Calculated properties

Calculations on Ge3Se2Te (P3m1) with r2SCAN+rVV10 yield a calculated largest gap near E_F of 0.512 eV and a calculated ε(lowest unoccupied) − ε(highest occupied) of 0.512 eV.
With PET-MAD-S 1.6 (machine-learned potential), we obtain for a neutral Zn_Hg center (site 1 of 3) in ordered Cd0.2Hg0.6Zn0.2Se (Imm2) (pure-element reservoirs, 30-atom supercell) a defect formation enthalpy ΔH_f of -1.2 eV.
With PET-MAD-S 1.6 (machine-learned potential), we obtain for a neutral V_As center (next to 2 Ga and 2 In) in ordered In0.125Ga0.875As0.25Sb0.75 (P1) (pure-element reservoirs, 32-atom supercell) a defect formation enthalpy ΔH_f of 2.7 eV.
With PBEsol+DMFT, we obtain for HfMoO4 (Cmmm) a maximum dynamically screened moment of a d shell in the paramagnetic state of 1.803 Bohr magnetons and a max. instantaneous d moment of 2.169 Bohr magnetons.
With DFT (LDA), we obtain for a neutral V_Be center in BeZnS2 (I-42d) (32-atom supercell) a net spin magnetic moment per cell of 0.000 Bohr magnetons and a largest on-site spin moment of 0.000 Bohr magnetons.
With DFT-r2SCAN, we obtain for the YbCu2Si2 (100) surface (I4/mmm) (5.9 Å thick layer) (remark: doubtful) a density of states within about 0.2 eV of the Fermi energy of 1.804 states/eV per atom.
Calculations on Zn substituting for Ca in Ca3AlO (Pm-3m) (1 in 24) with SOGGA (remark: doubtful) yield a ΔE_sub of 1.8 eV.
With HISS+SOC, we obtain for the Sr2AuSb (110) surface (Fm-3m) (11.0 Å thick layer) a conduction band minimum below the vacuum level of 2.7 eV.